Q: What does rev-vdW-DF2 give for atomic H adsorbed on Ir(111)?
A: The minimum bond length from adsorbed-species hydrogen to surface iridium is 1.60 angstrom.